Computed values

Q: What does HSE give for Co4Pd3Pt3Ni2 (space group #1)?
A: The DOS near E_F (about ±0.4 eV) is 0.300 states/eV per atom, the spin polarisation near the Fermi level is -19.93 % and the largest single-site spin moment (m_max) is 2.318 μB.

Q: What does HSE give for the (10-11) surface of hexagonal ZrO (space group P-62m) (7.8 Å film) (remark: doubtful: it includes the strain energy of another functional's geometry)?
A: The specific surface energy is 1.65 J m⁻².

Task: estimate the r²SCAN result for a (100)-oriented surface of AgCu (space group #129) (7.1 Å thick film).
Answer: DOS near E_F (about ±0.2 eV) 0.331 states/eV per atom

Q: What does r²SCAN give for a (010)-oriented surface of Sc6GeS5 (space group #12) (5.5 Å thick film)?
A: The specific surface energy is 1.13 J m⁻².

Q: What does r²SCAN give for SrTiO3 (space group #148)?
A: The calculated band gap E_g is 4.13 eV.
When SrTiO3 (cubic perovskite, Pm-3m) is measured, the band gap is 3.3 eV (indirect, approximate).

Task: estimate the PET-OMAD-S (machine-learned potential) result for a (110)-oriented surface of InAlAsSb (space group #31) (11.2 Å thick film).
Answer: specific surface energy 0.49 J m⁻²

Task: estimate the HISS result for a (11-20) film of Y2PtAs2 (about 8 Å thick (on the ordered crystal's own axes), with Ni for the outermost Pt).
Answer: calculated band gap E_g 0.49 eV

Q: What does HSE give for the (100) surface of Hf2Zr2Nb3N7 (space group C2/m) (9.9 Å film)?
A: The vacuum work function is 3.02 eV.